Calculated properties

Task: estimate the DFT (r2SCAN) result for orthorhombic Cu₈Au₄Ge [Pmm2, orthorhombic].
Answer: dNN(Cu–Ge) 2.32 Å, dNN(Cu–Au) 2.62 Å and nearest-neighbour Cu–Cu distance 2.62 Å

Q: What does DFT (r2SCAN) give for monoclinic La₆MgRu₂ [C2/m, monoclinic]?
A: The dNN(La–Ru) is 2.41 Å, the nearest-neighbour La–La distance is 2.98 Å and the dNN(La–Mg) is 3.31 Å.

Q: What does r2SCAN+rVV10 give for orthorhombic SrPb₃S₄ [Cmmm, orthorhombic]?
A: The dNN(Sr–S) is 2.97 Å and the dNN(Pb–S) is 2.98 Å.

Q: What does r2SCAN+rVV10 give for monoclinic CaPb₂O₂Br₂ [C2/m, monoclinic]?
A: The dNN(Ca–O) is 2.26 Å, the dNN(Pb–O) is 2.28 Å and the dNN(Ca–Br) is 2.89 Å.

Task: estimate the DFT (r2SCAN) result for hexagonal Ni₇Ga [P6̄m2, hexagonal].
Answer: nearest-neighbour Ni–Ni distance 2.43 Å and dNN(Ni–Ga) 2.48 Å

Task: estimate the r2SCAN+rVV10 result for tetragonal BaCaAsF [P4/nmm, tetragonal].
Answer: dNN(Ba–F) 2.66 Å and dNN(Ca–As) 2.91 Å

Q: What does DFT (r2SCAN) give for orthorhombic NbV₂B₄ [Immm, orthorhombic]?
A: The nearest-neighbour B–B distance is 1.79 Å, the dNN(V–B) is 2.24 Å and the dNN(Nb–B) is 2.38 Å.

Task: estimate the DFT (r2SCAN) result for Sr4HgF10 [I4/m].
Answer: dNN(Hg–F) 2.44 Å and dNN(Sr–F) 2.49 Å

Q: What does DFT (r2SCAN) give for tetragonal ScRh₂B₂ [I4/mmm, tetragonal]?
A: The nearest-neighbour B–B distance is 1.89 Å, the dNN(Rh–B) is 2.21 Å and the dNN(Sc–Rh) is 2.82 Å.

Q: What does DFT (r2SCAN) give for ErBe3P3 [R-3]?
A: The dNN(Be–P) is 2.20 Å and the dNN(Er–P) is 2.76 Å.

Q: What does DFT (r2SCAN) give for monoclinic CsNaLaF₅ [C2/c, monoclinic]?
A: The dNN(Na–F) is 2.20 Å, the dNN(La–F) is 2.31 Å and the dNN(Cs–F) is 2.98 Å.

Task: estimate the r2SCAN+rVV10 result for Bi3O4F [C2/m].
Answer: dNN(Bi–O) 2.11 Å and dNN(Bi–F) 2.50 Å

Q: What does DFT (r2SCAN) give for monoclinic Sc₃Zr₂Co₂ [C2/m, monoclinic]?
A: The dNN(Zr–Co) is 2.53 Å and the dNN(Sc–Co) is 2.63 Å.

Q: What does DFT (r2SCAN) give for hexagonal Ti₅Si [P6̄2m, hexagonal]?
A: The nearest-neighbour Ti–Ti distance is 2.67 Å and the dNN(Ti–Si) is 2.73 Å.

Task: estimate the DFT (r2SCAN) result for monoclinic RbGa(SeO₄)₂ [C2/m, monoclinic].
Answer: dNN(Se–O) 1.61 Å, dNN(Ga–O) 1.94 Å and dNN(Rb–O) 2.95 Å

Q: What does r2SCAN+U give for trigonal CeVSbO₆ [P3̄1c, trigonal]?
A: The dNN(Sb–O) is 1.99 Å, the dNN(V–O) is 2.00 Å and the dNN(Ce–O) is 2.31 Å.

Task: estimate the DFT (r2SCAN) result for orthorhombic ordered Ba₀.₅Sr₀.₅Ga₀.₅Al₀.₅ [Amm2, orthorhombic].
Answer: dNN(Ga–Al) 2.60 Å, dNN(Sr–Ga) 3.42 Å and dNN(Ba–Al) 3.51 Å

Q: What does DFT (r2SCAN) give for rhombohedral LiAg₂InCl₆ [R3, rhombohedral]?
A: The dNN(Li–Cl) is 2.51 Å, the dNN(In–Cl) is 2.53 Å and the dNN(Ag–Cl) is 2.61 Å.

Q: What does r2SCAN+U give for rhombohedral Na₃Li₃MnCl₈ [R3̄m, rhombohedral]?
A: The dNN(Mn–Cl) is 2.55 Å, the dNN(Li–Cl) is 2.61 Å and the dNN(Na–Cl) is 2.76 Å.

Q: What does DFT (r2SCAN) give for monoclinic Ca₃La₂Sb₃O₁₄ [C2/m, monoclinic]?
A: The dNN(Sb–O) is 1.94 Å, the dNN(Ca–O) is 2.24 Å and the dNN(La–O) is 2.33 Å.

Q: What does r2SCAN+rVV10 give for monoclinic CsCrSnSe₄ [Pm, monoclinic]?
A: The dNN(Cr–Se) is 2.55 Å, the dNN(Sn–Se) is 2.66 Å and the dNN(Cs–Se) is 3.55 Å.

Q: What does r2SCAN+rVV10 give for GdDyBr6 [C2]?
A: The dNN(Dy–Br) is 2.79 Å and the dNN(Gd–Br) is 2.82 Å.

Task: estimate the r2SCAN+rVV10 result for monoclinic C₇H₇NO₆Zn [C2/c, monoclinic].
Answer: dNN(H–O) 0.98 Å, dNN(H–C) 1.08 Å, dNN(C–O) 1.25 Å, dNN(N–C) 1.34 Å, nearest-neighbour C–C distance 1.39 Å and dNN(Zn–O) 2.03 Å

Task: estimate the r2SCAN+U result for NiTa2O6 [Pbcn].
Answer: dNN(Ta–O) 1.82 Å and dNN(Ni–O) 2.05 Å

Task: estimate the DFT (r2SCAN) result for tetragonal Ni₂PdPt₉ [P4/mmm, tetragonal].
Answer: dNN(Ni–Pt) 2.70 Å, nearest-neighbour Pt–Pt distance 2.72 Å and dNN(Pd–Pt) 2.75 Å

Q: What does r2SCAN+rVV10 give for orthorhombic Tl₂InAt₃ [Immm, orthorhombic]?
A: The dNN(In–At) is 3.49 Å and the dNN(Tl–At) is 3.52 Å.

Task: estimate the DFT (r2SCAN) result for wurtz-kesterite Li₂ZnGeSe₄.
Answer: dNN(Ge–Se) 2.36 Å, dNN(Zn–Se) 2.44 Å and dNN(Li–Se) 2.51 Å

Q: What does r2SCAN+rVV10 give for monoclinic Ba₃Sb₂Se₇ [C2/c, monoclinic]?
A: The nearest-neighbour Se–Se distance is 2.37 Å, the dNN(Sb–Se) is 2.54 Å and the dNN(Ba–Se) is 3.27 Å.

Q: What does DFT (r2SCAN) give for orthorhombic MnSc₂NpO₈ [Cmmm, orthorhombic]?
A: The dNN(Mn–O) is 1.89 Å, the dNN(Np–O) is 2.00 Å and the dNN(Sc–O) is 2.03 Å.

Q: What does DFT (r2SCAN) give for orthorhombic Ag₅Zn₃ [Cmmm, orthorhombic]?
A: The dNN(Ag–Zn) is 2.68 Å and the nearest-neighbour Ag–Ag distance is 2.80 Å.

Q: What does DFT (r2SCAN) give for orthorhombic NiRhAs [Pnma, orthorhombic]?
A: The dNN(Ni–As) is 2.28 Å and the dNN(Rh–As) is 2.45 Å.

Q: What does r2SCAN+U give for quadruple perovskite TmCu3Mn4O12 [Im-3]?
A: The dNN(Mn–O) is 1.92 Å, the dNN(Cu–O) is 1.95 Å and the dNN(Tm–O) is 2.50 Å.